Calculated properties

Calculations on amorphous gallium zinc oxide (Ga:Zn = 2:1 in atomic ratio) with interstitial oxygen (at a site where it rests at charge 0 as a peroxide ion, with O bonded to Ga at 1.96 Å, Zn at 2.02 Å, and O bonded to Zn at 1.98 Å, Ga at 1.98 Å, Fermi level at the conduction band minimum, against ½O2) with DD-PBE0 (remark: a learned potential made the glass; not checked against measurements, and a related check on crystals missed; a single hole may be bound too weakly; one site in one model; includes a lasting rearrangement of the glass) yield an E$_{form}$, charge state -1 of -0.50 eV.
Calculations on F occupying the oxygen site in underdense a-InGaZnO$_4$ (ρ = 5.53 g cm⁻³) (at an O site originally bonded to Ga at 1.85 Å, Zn at 1.87 Å, Zn at 1.97 Å) with r²SCAN (remark: a learned potential made the glass; not checked against measurements; one site in one model; may include the glass's own relaxation) yield a Fermi level, counted upwards from the conduction band minimum, at which the ion takes two electrons and parts into a neutral O vacancy and a distant ion (charge +1) of 0.94 eV.
With HSE06 ΔSCF on r²SCAN+rVV10 geometries, we obtain for a C atom (in C4H10AlO; bonded to 3 H and C; one of 2 alike) of the adsorbed product of the step N-H* + AlMe2(OiPr) → N-AlMe(OiPr)* + CH4 on NH$_2$-functionalized α-cristobalite SiO$_2$(101) (4.9 groups/nm²) (coverage 0.61 per nm²) (remark: not checked against measurements; one of several forms of this termination; the surface is metastable, as it has a lower form; the product may have lower forms) a carbon 1s core-electron binding energy shift (ΔCEBE) relative to C bonded to 3 H and one C in gaseous (CH3)2AlOCH(CH3)2 of -1.64 eV.
With r²SCAN with half a core hole, we obtain for an O atom (neighbours In at 2.04 Å (which has 5 O), In at 2.08 Å (5 O), In at 2.20 Å (6 O)) in amorphous In-Zn oxide (In:Zn = 5:1) (defect-free, quenched sample 5, 1 eV broadening, energy scale calibrated to ZnO's measured peak) (remark: such values missed their lab check; a learned potential made the glass) an energy of the 5th of 5 peaks in the oxygen K-edge X-ray absorption spectrum of 546.5 eV.
With r²SCAN molecular dynamics, we obtain for one impact of a neutral 25 eV Ar atom on bare Si(111), with adatoms and rest atoms (2×2) (incident along the normal, on a line that passes 1.28 Å from Si 1.3 Å below the top and 1.35 Å from Si 1.8 Å below the top, slab at 0 K) (remark: one trajectory, not a mean) a final kinetic energy E$_k$ of the atoms left behind after a 540 fs simulation of 4.61 eV, a final ΔE$_{pot}$ (t = 540 fs) of 7.40 eV and an E$_{diss}$ (damping into the surrounding solid, end of the 540 fs run) of 9.70 eV.
Calculations on a vacancy on the P sublattice (V$_\text{P}$) in zincblende gallium(III) phosphide in F$\bar{4}$3m (charge -3, atom: P with 4 Ga at 2.32 to 2.42 Å, 3.9 Å from the defect) with HSE06 ΔSCF on r²SCAN geometries (remark: such values missed their lab check, which had only other elements; metastable, as the same atoms form a lower defect; one k-point can split like atoms by about 0.3 eV) yield a P 2p core-level shift relative to the perfect crystal of -1.12 eV.
With r²SCAN, we obtain for gallium-doped ZrO$_2$ in the polar Pca2_1 phase, Ga on 12.5% of cation sites with compensating V_O on 3.12% of O sites (clamped to the polar phase's (111) plane at +2% biaxial strain, in its own lowest orientation, one quasi-random Zr28Ga4O62 cell) (remark: not checked against measurements; the polar phase is strongly distorted; the best-oriented polar phase is strongly distorted) a total energy relative to the ferroelectric orthorhombic (Pca2_1) film of -1.5 meV per formula unit.
With r²SCAN+rVV10 on rescaled rev-vdW-DF2 geometries, we obtain for Rh(211) (stepped surface) with Sc on one top-plane Rh site (remark: the same calculation in rev-vdW-DF2 missed its lab check on pure metals; the slab may have a lower magnetic state) a Sc-for-Rh substitution energy vs. solid scandium and rhodium of -2.96 eV and a segregation energy relative to the equivalent site 4.5 Å below the surface (negative if this site is favored) of -1.01 eV.
Calculations on As on the O site (As$_\text{O}$) in α-aluminium oxide (net spin 1 μB at charge +4 and 0 μB at charge +3) with HSE06 (remark: it has rearranged away from the named sites; an unsure charge correction; such barriers missed their lab check, and real ones can be far lower) yield a Marcus activation energy for electron capture by the defect in charge state +4 of 1.95 eV, a classical hole capture barrier at charge +3 from the configuration coordinate diagram of 0.44 eV and a non-radiative hole-capture barrier by Marcus theory, starting from charge state +3 of 0.31 eV.
Calculations on a C atom (bonded to 4 Cl) of intact adsorbed CCl4 on clean (111) surface of copper (coverage 1.14 per nm²) with RPBE ΔSCF on r²SCAN+rVV10 geometries (remark: its lab check passed, but had no case like this; at best metastable, as a reacted form is lower) yield a binding energy of the C 1s photoemission line (zero at the Fermi level, calibrated using one measured line) of 288.30 eV.
With PBEsol on rescaled r²SCAN geometries, we obtain for a free-standing 0.76 nm thick (111) film of cubic cobalt monosilicide in P2$_1$3 (12 atomic layers, unlike faces with the top one Co-terminated and cut 0.71 Å above the next Si layer, with 3 N atoms/nm² adsorbed in an ordered layer on the top face, 300 K, current along [10-1]) (remark: not checked against measurements; functionals differ widely on its moments) a ballistic electrical conductance per unit transverse length of 2.60 G₀/nm, a ballistic electrical conductance divided by cross-section area of 0.265 ×10¹⁵ S/m², an area-normalized ballistic conductance relative to bulk of 3.48, a bulk-normalized conductivity (CRTA, same τ as bulk) of 2.46, a relative contribution of the majority spin channel to the total ballistic conductance of 59 % and a ballistic conductance normalised by that of the bare film for the same transport direction of 0.943.
Calculations on the reaction SbH* → Sb* + H* (decomposition of an adsorbed fragment; the group's H moves to a surface Ge atom that is two bonds from its site) bridging the two atoms of one dimer (Ge and Ge) on (001)-(2×1) surface of Ge, clean away from the reaction site (2.56 nm² cell) with HSE06-D3(BJ)//r²SCAN+rVV10 (remark: not checked against measurements) yield a reaction energy of 0.21 eV.